1. ScPt4 [Imma]: DFT (r2SCAN) field gradient Vzz (Sc) 1.39 ×10²¹ V/m², field gradient's asymmetry (Sc) 0.40, quadrupole coupling size (Sc) 7.40 MHz, highest NQR line (Sc) 1.56 MHz
2. Al$_3$Ru$_4$Cr [P4/mmm]: DFT (r2SCAN) field gradient Vzz (Cr) -2.51 ×10²¹ V/m², field gradient's asymmetry (Cr) 0.00, quadrupole coupling size (Cr) 9.11 MHz, highest NQR line (Cr) 4.56 MHz
3. Ac$_2$SeO$_6$ [Fm$\bar{3}$m]: DFT (r2SCAN) field gradient Vzz (Ac) 0.00 ×10²¹ V/m², field gradient Vzz (Se) 0.00 ×10²¹ V/m², field gradient Vzz (O) 12.0 ×10²¹ V/m², field gradient's asymmetry (O) 0.00, quadrupole coupling size (O) 7.44 MHz, highest NQR line (O) 2.23 MHz
4. MnCu$_3$O$_6$ [P2$_1$/c]: r²SCAN+U field gradient Vzz (Mn) 4.99 ×10²¹ V/m², field gradient's asymmetry (Mn) 0.95, quadrupole coupling size (Mn) 39.8 MHz, highest NQR line (Mn) 10.6 MHz
5. C$_{10}$H$_{18}$CaCl$_2$N$_2$O$_4$ [P2$_1$/c]: r²SCAN+rVV10 field gradient Vzz (Ca) 1.96 ×10²¹ V/m², field gradient's asymmetry (Ca) 0.14, quadrupole coupling size (Ca) 1.93 MHz, highest NQR line (Ca) 0.414 MHz, field gradient Vzz (N) 2.15 ×10²¹ V/m², field gradient's asymmetry (N) 0.90
6. AlV$_3$C [Pnma]: DFT (r2SCAN) field gradient Vzz (Al) -1.47 ×10²¹ V/m², field gradient's asymmetry (Al) 0.02, quadrupole coupling size (Al) 5.22 MHz, highest NQR line (Al) 1.57 MHz, field gradient Vzz (C) 0.75 ×10²¹ V/m², field gradient's asymmetry (C) 0.73
7. CuSr$_2$Ge$_2$O$_7$ [P$\bar{4}$2$_1$m]: DFT (r2SCAN) field gradient Vzz (Sr) -7.77 ×10²¹ V/m², field gradient's asymmetry (Sr) 0.11, quadrupole coupling size (Sr) 57.3 MHz, highest NQR line (Sr) 9.54 MHz, field gradient Vzz (Cu) -20.7 ×10²¹ V/m², field gradient's asymmetry (Cu) 0.00
8. ZnHgMgF$_6$ [P$\bar{3}$1c]: DFT (r2SCAN) field gradient Vzz (Mg) 0.43 ×10²¹ V/m², field gradient's asymmetry (Mg) 0.00, quadrupole coupling size (Mg) 2.06 MHz, highest NQR line (Mg) 0.617 MHz, field gradient Vzz (Zn) 1.66 ×10²¹ V/m², field gradient's asymmetry (Zn) 0.00
9. GaZnScSi [Pmmm]: DFT (r2SCAN) field gradient Vzz (Si) 5.02 ×10²¹ V/m², field gradient's asymmetry (Si) 0.24
10. CsPtS$_2$O$_8$ [P$\bar{1}$]: DFT (r2SCAN) field gradient Vzz (Cs) 3.17 ×10²¹ V/m², field gradient's asymmetry (Cs) 0.98, quadrupole coupling size (Cs) 0.263 MHz, highest NQR line (Cs) 0.050 MHz, field gradient Vzz (S) -5.07 ×10²¹ V/m², field gradient's asymmetry (S) 0.92
11. In$_4$PdCa$_5$ [P4/mmm]: DFT (r2SCAN) field gradient Vzz (Pd) -4.23 ×10²¹ V/m², field gradient's asymmetry (Pd) 0.00, quadrupole coupling size (Pd) 67.5 MHz, highest NQR line (Pd) 20.2 MHz
12. Ga$_4$AgPt$_3$Sr$_2$ [P$\bar{4}$m2]: DFT (r2SCAN) field gradient Vzz (Sr) 1.88 ×10²¹ V/m², field gradient's asymmetry (Sr) 0.70, quadrupole coupling size (Sr) 13.9 MHz, highest NQR line (Sr) 2.22 MHz, field gradient Vzz (Ag) 9.71 ×10²¹ V/m², field gradient's asymmetry (Ag) 0.00
13. Na2MgGeS4 [I-4]: DFT (r2SCAN) field gradient Vzz (Mg) 1.17 ×10²¹ V/m², field gradient's asymmetry (Mg) 0.00, quadrupole coupling size (Mg) 5.64 MHz, highest NQR line (Mg) 1.69 MHz, field gradient Vzz (Ge) 2.32 ×10²¹ V/m², field gradient's asymmetry (Ge) 0.00
14. Rb2Li2ThSe4 [C2/m]: r²SCAN+rVV10 field gradient Vzz (Rb) -1.61 ×10²¹ V/m², field gradient's asymmetry (Rb) 0.13, quadrupole coupling size (Rb) 5.21 MHz, highest NQR line (Rb) 2.61 MHz, field gradient Vzz (Li) -0.038 ×10²¹ V/m², field gradient's asymmetry (Li) 0.82
15. Cu$_3$Y$_3$Si [C2/m]: DFT (r2SCAN) field gradient Vzz (Si) 2.11 ×10²¹ V/m², field gradient's asymmetry (Si) 0.45
16. Ni$_2$Mg$_3$Si$_3$ [Cmcm]: DFT (r2SCAN) field gradient Vzz (Ni) 2.15 ×10²¹ V/m², field gradient's asymmetry (Ni) 0.69, quadrupole coupling size (Ni) 8.40 MHz, highest NQR line (Ni) 4.52 MHz